The 193Ir Mössbauer spectrum of Rb4IrO5 (I4) was studied in r2SCAN, where its Mössbauer quadrupole splitting of iridium equals 9.15 mm/s, its Vzz at the Ir nucleus equals 59.3 ×10²¹ V/m² and its (Vxx − Vyy)/Vzz at the Ir site equals 0.00.

Within r2SCAN, Be2Sn2AsP3 (C2) is found to have a polaron-renormalised hole mass of 0.31 m_0.

KLuP2O7 (P21/c) (at 300 K) was studied in r2SCAN, where its κ_lat equals 0.86 W/(m K), its lattice thermal conductivity κl in the absence of isotopic disorder equals 0.86 W/(m K), its lattice thermal diffusivity αL equals 0.47 mm²/s and its heat-capacity-weighted anharmonic linewidth (% of frequency) equals 4.7.

potassium protactinium iridium oxide (K2PaIrO6) (Fm-3m) was studied in r2SCAN, where its Fermi-level DOS including spin-orbit effects equals 0.27 per eV per atom.